{"compound": "otherwise clean, siloxane-terminated (0001) surface of α-quartz SiO2 at an adsorbed HBr coverage of 0.7 nm⁻²", "system": "reaction HBr(g) → HBr(surface, split or whole), 1.44 nm² surface cell", "method": "rev-vdW-DF2//r2SCAN+rVV10", "remark": "not checked against measurements; a rebuilt layer, which a real surface needn't reach", "average ΔE of reaction over the coverage range from zero to the present coverage [eV]": -0.77}
{"compound": "unsupported 6-cation-layer HfO2 (001) slab cleaved from the tetragonal P42/nmc phase", "system": "Miller indices referred to a 3.6 × 3.6 × 5.2 Å cell, 2 HF adsorbed per 25 Å² surface cell on each side", "method": "one-shot HSE06 on r2SCAN+rVV10 orbitals and geometries", "remark": "not checked against measurements; it may have no barrier to the lower form; sensitive to the arrangement of H; only metastable; the k-mesh can miss a band edge", "depth of the bulk conduction band minimum below the mean vacuum level of the two faces [eV]": 2.27}
{"compound": "dissociative ionization of gaseous SnH2(CO) into SnH(CO) + H⁺ + 2 e⁻ by electron impact", "method": "PBE0-D3(BJ)//ωB97X-D3(BJ)", "remark": "not checked against measurements", "Eth (thermochemical, 0 K) [eV]": 16.01}
{"compound": "bare Ru(0001)", "system": "ordered monolayer of the thiol C12H23F3S (R-SH → RS* + ½ H2, R = 12,12,12-trifluorododecyl), 4.54 molecules per nm², 2 per cell", "method": "r2SCAN+rVV10 on rev-vdW-DF2 geometries", "remark": "this kind of calculation missed its lab check; such changes were mostly too negative", "Φ_coated − Φ_uncoated [eV]": 0.23}
{"compound": "Fe adatom on bare TiN(100)", "method": "RPBE", "remark": "the same calculation in r2SCAN+rVV10 missed its lab check on barriers; the program warned about an electronic state", "lowest hopping diffusion barrier [eV]": 0.409}
{"compound": "amorphous In-Ga-Zn-O (In:Ga:Zn = 2:1:2)", "system": "Zn atom (bonded to 4 O; 3.69 Å from the defect) at interstitial H (charge -1; as a hydroxyl; nearest metals Zn at 2.6 Å, In at 2.7 Å, In at 2.7 Å, Zn at 2.9 Å and In at 2.9 Å)", "method": "r²SCAN", "remark": "such values missed their lab check; a learned potential made the glass; it may ionize in a larger cell; metals trap two of the electrons, and in HSE06 such forms are almost never as stable as charge +1", "C_Q(⁶⁷Zn) [MHz]": -21.7, "quadrupole asymmetry parameter η": 0.33}
{"compound": "gas-phase dissociation tBuCHO → tBu + HCO", "system": "parent molecule: 2,2-dimethylpropanal", "method": "B2GP-PLYP-D3(BJ)//ωB97X-D3(BJ)", "remark": "not checked against measurements", "ΔE_diss(0 K) [eV]": 3.31}
{"compound": "gaseous BaF⁻", "system": "singlet, anion of: barium monofluoride", "method": "ωB97X-D3(BJ)", "ZPE [eV]": 0.025, "vibrational frequency (harmonic) [cm⁻¹]": 407}
{"compound": "host O atom near the interface of a-SiO2 on a-InGaZnO4", "system": "2.2 Å into the amorphous InGaZnO4 from interface 1, total charge +1, reaction: O-H → H on another O, sought towards the channel's middle", "method": "r²SCAN", "remark": "one path at one site in one model; the products have a lower arrangement; not checked against measurements", "back-reaction barrier, Eb,rev [eV]": 0.34, "energy of the final state relative to the initial state [eV]": 0.07}
{"compound": "an extra Al atom in organosilicate glass (SiCOH) with CH2 as a quarter of its bridges", "system": "charge +3, mean over cells' lowest sites", "method": "r²SCAN", "remark": "the glass is a bond-switching model", "q_Bader(Al) [e]": 2.60, "total magnetic moment [Bohr magnetons]": 0}
{"compound": "Si-O• defect near the SiO2/Si(110) interface in interface model 2", "system": "distance from interface 2 into the amorphous SiO2: 3.6 Å", "method": "HISS", "remark": "one site in one model; shallow levels aren't counted; a metastable neutral radical may be missing", "q for all EF within the Si band gap [e]": -1}
{"compound": "gas-phase reaction SrF2 → SrF + F", "method": "a collision-limit estimate on PBE0-D3(BJ)", "remark": "not checked against measurements", "log10 of the upper limit to the high-pressure-limit rate constant (s⁻¹) at 200 °C": -45.3, "log10 of the upper limit to the high-pressure-limit rate constant (s⁻¹) at 300 °C": -34.7, "log10 of the upper limit to the high-pressure-limit rate constant (s⁻¹) at 400 °C": -27.1}
{"compound": "a-Ta2O5 (4.7 OH/nm²)", "system": "reaction BuSH → SBu* + H* (by S-H scission; BuSH = butanethiol), supercell area 1.27 nm², p_gas = 10 Pa", "method": "transition-state theory on optB88-vdW//r2SCAN+rVV10", "remark": "r2SCAN+rVV10 missed its lab check on sticking probabilities; one patch of a glass that a learned potential made; the slab has a lower form; with estimated vibrations", "lg(k/s⁻¹) for the reaction starting from the adsorbed state, 250 °C": 5.1}
{"compound": "HCl adsorbed on fluorinated α-Al2O3(0001), with 15.3 bridging F per nm²", "system": "coverage 0.73 per nm², intact", "method": "rev-vdW-DF2//r2SCAN+rVV10", "remark": "not checked against measurements", "adsorption energy (negative if bound) [eV]": -0.13}
{"compound": "gas-phase dissociation C6HF5⁻ → C6HF4 (SMILES Fc1[c]cc(F)c(F)c1F) + F⁻", "system": "parent molecule: pentafluorobenzene", "method": "ωB97M-V//ωB97X-D3(BJ)", "remark": "not checked against measurements", "ΔE of dissociation at 0 K [eV]": 2.24}
{"compound": "Si(111) slab whose topmost Si atoms each carry one H", "system": "reaction Si-H* + InMe3 → Si-InMe2* + CH4 (ligand exchange on a hydrogen-ended surface), 1.15 nm² supercell", "method": "transition-state theory on rev-vdW-DF2//r2SCAN+rVV10", "remark": "not checked against measurements", "log10 of the reaction rate per free site (s⁻¹) from the gas phase at 1 Torr and 100 °C": -8.5, "log10 of the reaction rate per free site (s⁻¹) from the gas phase at 1 Torr and 200 °C": -6.6, "log10 of the reaction rate per free site (s⁻¹) from the gas phase at 1 Torr and 300 °C": -5.4, "log10 of the reaction rate per free site (s⁻¹) from the gas phase at 1 Torr and 400 °C": -4.5, "log10(k/s⁻¹) from the adsorbed state at 100 °C": -2.4, "log10(k/s⁻¹) from the adsorbed state at 200 °C": 0.5}
{"compound": "V_O in amorphous In-Ga-Zn-O (In:Ga:Zn = 1:4:1 at. ratio)", "system": "electron chemical potential at the CBM, ½O2 as the reservoir", "method": "HSE06 (relaxed in HSE06)", "remark": "a learned potential made the glass; not checked against measurements", "site-to-site variation (standard deviation) of ΔHf for the defect with charge +2 [eV]": 0.67}
{"compound": "gas-phase reaction Zn(OtBu)2 + NH3 → Zn(NH2)(OtBu) + tBuOH", "method": "transition-state theory on PBE0-D3(BJ)", "remark": "not checked against measurements; the saddle lies below the separated products; the reactants first form a complex; the barrier from the reactants' complex may be much higher", "decadic logarithm of the rate per molecule (s⁻¹) at T = 200 °C with 100 Pa of the co-reactant": 2.9, "decadic logarithm of the rate per molecule (s⁻¹) at T = 300 °C with 100 Pa of the co-reactant": 2.8, "decadic logarithm of the rate per molecule (s⁻¹) at T = 400 °C with 100 Pa of the co-reactant": 2.7}
{"compound": "Si0.5Ge0.5(100) (2×1) reconstruction with one F on each atom of the dimers", "system": "etch step (*Ge)SiF3 + HF(g) → *GeH + SiF4(g) (HF breaking the last Si-Ge back bond; once the site has reacted with 2 F2), 1.22 nm² cell, Si site starting with 1.56, 1.59 and 1.59 Å bonds to F and one 2.36 Å bond to Ge", "method": "HSE06-D3(BJ)//r2SCAN+rVV10 with a ωB97M-V cluster correction", "remark": "r2SCAN+rVV10 missed its lab check on barriers; a higher saddle may lie on the way; one random arrangement of the alloy; other bonds change too; the saddle covers only a later part of the step; the saddle covers only part of the step", "reverse activation energy from the adsorbed products [eV]": 2.05}
{"compound": "gas-phase reaction BHBr2 → BHBr + Br", "method": "a collision-limit estimate on CCSD(T)//PBE0-D3(BJ)", "remark": "not checked against measurements", "log10 of the upper limit to the high-pressure-limit rate constant (s⁻¹) at 200 °C": -30.3, "log10 of the upper limit to the high-pressure-limit rate constant (s⁻¹) at 300 °C": -22.1, "log10 of the upper limit to the high-pressure-limit rate constant (s⁻¹) at 400 °C": -16.3}
{"compound": "isolated W adatom on a pseudomorphic Ag monolayer on Pt(111)", "method": "GGA-PBEsol", "remark": "the added element's arrangement is assumed", "adatom–Ag bond length (shortest) at the most stable site [Å]": 2.67, "vertical distance above the outermost atom of the clean surface, at the minimum-energy site [Å]": 2.08, "q_Bader at the most stable adsorption site [e]": 0.38, "magnitude of the Hirshfeld atomic spin population N↑ − N↓ of the adatom at the minimum-energy site [Bohr magnetons]": 3.81, "E_hcp − E_fcc [eV]": 0.037}
{"compound": "the reaction Al(CH3CH(CH2)CH3)3F* → Al(CH3CH(CH2)CH3)3* + F* on Al/Rh-terminated RhAl(110)", "method": "r2SCAN+rVV10//rev-vdW-DF2", "remark": "the same calculation in rev-vdW-DF2 missed its lab check", "forward activation barrier from the adsorbed reactant [eV]": 1.16}
{"compound": "clean RuAl(110) surface after uptake of 8.0 O atoms/nm²", "system": "reaction O(g) → O(surface), 1.00 nm² surface cell", "method": "rev-vdW-DF2//r2SCAN+rVV10", "remark": "r2SCAN+rVV10 missed its lab check; a rebuilt layer, which a real surface needn't reach; r2SCAN+rVV10's magnetism here may be an artefact", "average ΔE of reaction over the coverage range from zero to the present coverage [eV]": -6.75}
{"compound": "columbium carbide (NbC)", "space_group": "Fm-3m, #225", "system": "cleavage along the (100) plane, cleaved between atomic layers 2.24 Å apart, each surface terminated by both Nb and C", "method": "r²SCAN", "areal density of broken bonds [per nm²]": 19.9, "longitudinal modulus along the plane normal [GPa]": 677}
{"compound": "gaseous Sn(allyl)⁺", "system": "singlet, cation of: (allyl)tin", "method": "ωB97X-D3(BJ)", "ZPE [eV]": 1.900}
{"compound": "amorphous In2O3", "system": "O atom (bonded to 4 In at 2.20 to 2.30 Å), defect-free, quenched sample 3", "method": "HSE06 on r2SCAN geometries", "remark": "such values missed their lab check; a learned potential made the glass", "NQCC C_Q for ¹⁷O [MHz]": 3.72}
{"compound": "hexagonal gallium mononitride", "system": "K dopant on a Ga site (KGa), total spin moment of 0 μB in the +2 charge state and 1 μB in the +1 charge state", "method": "r²SCAN", "remark": "the spin is unsure; may be a broken-symmetry spin state; one charge would lose its carrier to a band; from an extrapolated curve; such barriers missed their lab check, and real ones can be far lower", "Eb (Marcus), hole capture, q = +1 [eV]": 0.19}
{"compound": "beta-trisilicon tetranitride", "space_group": "P63/m, #176", "system": "Ag interstitial (Ag(i)), total spin moment of 1 μB in the 0 charge state and 0 μB in the -1 charge state", "method": "r²SCAN", "generalized coordinate change ΔQ, charge states 0/-1 [amu^½ Å]": 1.63, "maximum atomic displacement between charge states 0 and -1 [Å]": 0.19}
{"compound": "bare (110) face of GaP", "system": "reaction PH3(g) → PH2* + H* (dissociative adsorption; PH2 goes to the Ga atom and H to the P atom) at two bonded surface atoms (bare Ga and bare P), 1.25 nm² supercell", "method": "r2SCAN+rVV10", "remark": "its k-points omit Γ, so the gap may be too wide", "top of the slab's occupied states referenced to vacuum before the step [eV]": -5.79, "lowest unoccupied orbital energy of the unreacted slab on the vacuum scale [eV]": -3.92}
{"compound": "gaseous IrCl2Br⁺", "system": "quartet, cation of: bromodichloroiridium", "method": "PBE0-D3(BJ)//ωB97X-D3(BJ)", "remark": "a ground state's spin is unsure", "ΔEel(quartet → doublet) [eV]": 0.04}
{"compound": "a 3-layer stack of WSe2 in AbA BcB AbA stacking", "system": "sites lettered from the bottom, anions in capitals", "method": "LDA", "remark": "not checked against measurements", "change in average atomic-site electrostatic potential from layer 1 to layer 2 (numbered from the bottom up) [mV]": -49.0, "change in average atomic-site electrostatic potential from layer 2 to layer 3 (numbered from the bottom up) [mV]": 49.0}
{"compound": "supported Mo_6 cluster on bare WC(0001), W-terminated", "system": "most stable cluster geometry obtained, surface reaction not included", "method": "r2SCAN+rVV10", "remark": "this method missed its lab check; a larger cell may hold a lower, longer shape", "energy gain per atom on clustering of isolated adatoms (positive if clustering is favourable) [eV]": 0.49, "single-atom removal energy, referenced to an isolated adatom on the surface [eV]": 0.75, "E_form per atom (vs. bulk metal) [eV]": 0.92, "per-atom atomization energy of the supported cluster, to free atoms and the bare surface [eV]": 5.06, "dissociation energy into adsorbed 4-atom and 2-atom clusters [eV]": 0.84, "dissociation energy into adsorbed 3-atom and 3-atom clusters [eV]": 1.32}